Calculated properties

[PET-OMAD-S (machine-learned potential)] Zr3TiV2C6 (P3m1) (remark: without LO-TO splitting): ω_max(Γ) = 712 1/cm
[r²SCAN] Cs2Ac2SeS3 (Pm, monoclinic), -0.8% strain applied along the [100] axis (remark: without LO-TO splitting): ω_max(Γ) = 230 1/cm
[PET-OMat-S (machine-learned potential)] LaYCo (Immm), at 4 GPa (remark: without LO-TO splitting): ω_max(Γ) = 190 1/cm
[MACE-MPA-0 (machine-learned potential)] BeZnSe2 (Pmc21, orthorhombic) (remark: without LO-TO splitting): ω_max(Γ) = 498 1/cm
[r²SCAN] Cd2Fe3Si (R-3m, rhombohedral), biaxial ε∥ = +2.4%, (0001) plane (remark: without LO-TO splitting): ω_max(Γ) = 408 1/cm
[r²SCAN] chalcopyrite ZnSnN2 (I-42d, tetragonal), biaxial ε∥ = +0.5%, (001) plane (remark: without LO-TO splitting): ω_max(Γ) = 658 1/cm
[GGA-PBEsol] TiMn2Ga (Fm-3m, cubic), biaxial ε∥ = +1.2%, (001) plane (remark: doubtful; without LO-TO splitting): ω_max(Γ) = 288 1/cm
[r²SCAN] In7P2As3Sb2 (R3m) (remark: without LO-TO splitting): ω_max(Γ) = 315 1/cm
[GGA-PBEsol] LiCuGa2Se2S2 (C2), +2.4% biaxial strain in the (010) plane, other dimensions held (remark: without LO-TO splitting): ω_max(Γ) = 354 1/cm
[optB86b-vdW] L21 MnRh2Sb (remark: without LO-TO splitting): ω_max(Γ) = 199 1/cm
[SevenNet-l3i5 (machine-learned potential)] CsCl-type PdIn, -1.6% strain applied along the [110] axis (remark: without LO-TO splitting): ω_max(Γ) = 127 1/cm
[SevenNet-l3i5 (machine-learned potential)] Ba2SrRuSe6 (I4/m, tetragonal) (remark: without LO-TO splitting): ω_max(Γ) = 201 1/cm
[SevenNet-l3i5 (machine-learned potential)] Sn3PbSi (R3m, rhombohedral) (remark: without LO-TO splitting): ω_max(Γ) = 289 1/cm
[MACE-MPA-0 (machine-learned potential)] MgAg2GeSe4 (I-42m, tetragonal), in the MgAg2SnSe4 lattice (remark: without LO-TO splitting): ω_max(Γ) = 238 1/cm
[GGA-PBEsol] Y3PdAl3Si2 (P-62m, hexagonal) (remark: without LO-TO splitting): ω_max(Γ) = 328 1/cm
[r²SCAN] Hg2ZnSeTe2 (Imm2, orthorhombic), P = 1.5 GPa (remark: without LO-TO splitting): ω_max(Γ) = 184 1/cm
[GGA-PBEsol] ScGe (Cmcm, orthorhombic), biaxial ε∥ = +1.6%, (001) plane (remark: without LO-TO splitting): ω_max(Γ) = 262 1/cm
[PET-OMat-S (machine-learned potential)] ScCu2Ga3 (P6/mmm) (remark: without LO-TO splitting): ω_max(Γ) = 289 1/cm
[DFT-LDA] Ag3AsSe4 (P-43m, cubic) (remark: without LO-TO splitting): ω_max(Γ) = 219 1/cm
[MACE-MPA-0 (machine-learned potential)] AlGaSe5 (I-4, tetragonal) (remark: without LO-TO splitting): ω_max(Γ) = 319 1/cm
[GGA-PBEsol] LiScCuAl (F-43m, cubic) (remark: without LO-TO splitting): ω_max(Γ) = 420 1/cm
[DFT-LDA] MgAs2 (I4122) (remark: without LO-TO splitting): ω_max(Γ) = 304 1/cm
[r²SCAN+D3(BJ)] AcHgO6I (P312, trigonal) (remark: without LO-TO splitting): ω_max(Γ) = 714 1/cm
[GGA-PBEsol] Hf2ZrCN2 (P3m1, trigonal) (remark: without LO-TO splitting): ω_max(Γ) = 604 1/cm